According to MACE-MPA-0 (machine-learned potential), InAlPAs (#25) (on the lattice of InGaPAs) has a bulk modulus of 68 GPa.
According to SevenNet-l3i5 (machine-learned potential), KBe2BO3H2 (R32) has a bulk modulus of 58 GPa.
According to PET-OMat-S (machine-learned potential), CuAu-I ordered InGaAs2 (P-4m2) has a bulk modulus of 52 GPa.
According to MACE-MPA-0 (machine-learned potential), intermetallic TiMnFe4 (#187) has a bulk modulus of 118 GPa.
At the SevenNet-0 (machine-learned potential) level, gold copper antimonide (Au3Cu5Sb8) (#164) shows a bulk modulus of 82 GPa.
According to GFN1-xTB (tight binding), GeSi3 (#10) has a bulk modulus of 82 GPa.
According to PET-MAD-S 1.6 (machine-learned potential), Ge2Pb9C (#156) has a bulk modulus of 36 GPa.
At the PET-OMat-S (machine-learned potential) level, niobium chromium nitride (Nb4CrN5) (#166) shows a bulk modulus of 270 GPa.